First-principles data

Crystal; Space group; System; Functional; Strain energy [meV per atom]; Direction-averaged in-plane stress σ_ip (positive for tension) [GPa]
FeAl; Pm-3m; -2% biaxial strain in the (001) plane; MEAM (force field); 2.779; -1.630